First-principles data

According to r2SCAN+U, CoCa2SbO6 [No. 14] has a magnitude of the Co spin magnetic moment with spin-orbit coupling of 3.03 μ_B.
At the HSE06 level, Ru2O5 [No. 12] shows a theoretical energy gap of 1.71 eV.
At the r2SCAN level, IrMn3Nb2 [No. 12] shows a closest Mn–Mn contact distance of 2.49 Å, a nearest-neighbour bond length d(Mn–Ir) of 2.54 Å and a nearest-neighbour bond length d(Nb–Ir) of 2.92 Å.
According to r2SCAN, Pd3NiSe6 [No. 146] has a mean atoms-in-molecules (AIM) basin volume for Ni of 11.1 Å3, a mean atoms-in-molecules (AIM) basin volume for Pd of 16.3 Å3 and a mean atoms-in-molecules (AIM) basin volume for Se of 22.8 Å3.
At the r2SCAN level, Co2NbTi5Zr2 [No. 127] shows a mean atoms-in-molecules (AIM) basin volume for Zr of 19.9 Å3, a mean atoms-in-molecules (AIM) basin volume for Ti of 12.9 Å3, a mean atoms-in-molecules (AIM) basin volume for Nb of 26.2 Å3 and a mean atoms-in-molecules (AIM) basin volume for Co of 20.0 Å3.
At the r2SCAN level, the 121Sb Mössbauer parameters of U2SbO2 [No. 139] shows a Sb Mössbauer shift δ (w.r.t. InSb) of 1.28 mm/s, a Sb quadrupole coupling constant of 0.97 mm/s, a zz component of the Sb electric-field-gradient tensor in its principal axis system of -2.20 ×10²¹ V/m² and an EFG asymmetry (Sb) of 0.79.
According to r2SCAN, ZnAu3Ba3 [No. 12] has a nearest-neighbour bond length d(Au–Zn) of 2.61 Å, a closest Au–Au contact distance of 2.94 Å, a nearest-neighbour bond length d(Ba–Au) of 3.37 Å and a nearest-neighbour bond length d(Ba–Zn) of 3.44 Å.
At the r2SCAN level, Cr5NiRh6 [Immm] shows a Cr 3d PDOS per atom integrated over occupied states of 4.9, a band center ε_3d − E_F of occupied Cr states of -1.99 eV, a Ni 3d PDOS per atom integrated over occupied states of 8.8, a band center ε_3d − E_F of occupied Ni states of -1.90 eV, a Rh 4d PDOS per atom integrated over occupied states of 8.3 and a band center ε_4d − E_F of occupied Rh states of -2.89 eV.
At the HSE06 level, TlCsSb [No. 2] shows a theoretical energy gap of 0.15 eV.
At the r2SCAN+rVV10 level, Ga2PdBa8 [No. 12] shows a nearest-neighbour bond length d(Ba–Pd) of 3.14 Å and a nearest-neighbour bond length d(Ba–Ga) of 3.38 Å.
According to r2SCAN+rVV10, SrBaNI [No. 166] has a splitting of the top two valence bands of 0.00 eV.
According to r2SCAN shifted to the HSE06 gap, TcYO4Br [No. 12] has a long-wavelength refractive index of 2.09, an optical permittivity ε_opt of 4.39, a refractive index at 589 nm of 2.19, a birefringence in the long-wavelength limit of 0.210, a Δn(589 nm) of 0.247 and an E_onset (direct absorption, α = 1/μm) of 2.42 eV.
According to r2SCAN, Co8Cu [I4/mmm] has a Fermi-level density of states of 0.62 per eV per atom.
At the r2SCAN+rVV10 shifted to the HSE06 gap level, C24H23NO5S [P1] shows an E_onset (direct absorption, α = 1/μm) of 2.99 eV, a theoretical offset of the absorption onset above the band gap of 0.01 eV, an E_onset (direct absorption, α = 10/μm) of 3.88 eV, an α_dir(589 nm) of 0.00 per μm and a η_max of an ideal 0.5 μm thick solar cell (direct transitions only) of 1.9 %.
At the r2SCAN level, IrAcF7 [No. 4] shows a mean atoms-in-molecules (AIM) basin volume for Ac of 21.5 Å3, a mean atoms-in-molecules (AIM) basin volume for Ir of 12.2 Å3 and a mean atoms-in-molecules (AIM) basin volume for F of 15.6 Å3.
According to r2SCAN+rVV10, PuHgCsSe3 [No. 63] has a mean atoms-in-molecules (AIM) charge on Cs of 0.81 e, a mean atoms-in-molecules (AIM) charge on Hg of 0.23 e, a mean atoms-in-molecules (AIM) charge on Pu of 1.73 e and a mean atoms-in-molecules (AIM) charge on Se of -0.92 e.
At the r2SCAN+rVV10 level, Zn(NH3)2Cl2 [Ima2] shows an electron effective mass along [001] of 0.41 m_0, an electron m* (∥ b) of 0.41 m_0 and an electron effective mass along a of 0.42 m_0.
At the r2SCAN level, ScBaS2F [No. 123] shows a zz component of the Ba electric-field-gradient tensor in its principal axis system of -1.15 ×10²¹ V/m², an EFG asymmetry (Ba) of 0.00, a Ba quadrupolar coupling constant C_Q (absolute value) of 6.59 MHz, a highest-frequency Ba NQR line of 3.29 MHz, a zz component of the Sc electric-field-gradient tensor in its principal axis system of -0.60 ×10²¹ V/m² and an EFG asymmetry (Sc) of 0.00.
According to r2SCAN, Mn2TeSe2 [Immm] has a ρλ along the worst axis of 35.6 ×10⁻¹⁶ Ω m² and a spin polarisation of the current of 100 %.
According to r2SCAN, PtIn3Ga3Ge2 [P-62m] has a Fermi-level density of states of 0.39 per eV per atom.
At the r2SCAN level, GaAu5Ag6 [No. 71] shows a mean atomic volume of 17.3 Å³ per atom.
According to r2SCAN, Ta2TiGe2 [No. 127] has an optical dielectric constant (real part, 633 nm) of -0.12 and an optical dielectric constant (imaginary part, 633 nm) of 23.
According to r2SCAN, Mn2NbTa [No. 225] has a Fermi-level density of states of 0.30 per eV per atom.
At the r2SCAN level, GaZrH [No. 62] shows a Ga quadrupolar coupling constant C_Q (absolute value) of 8.85 MHz, a highest-frequency Ga NQR line of 4.77 MHz, a zz component of the H electric-field-gradient tensor in its principal axis system of -0.32 ×10²¹ V/m², an EFG asymmetry (H) of 0.05, a H quadrupolar coupling constant C_Q (absolute value) of 0.022 MHz and a highest-frequency H NQR line of 0.017 MHz.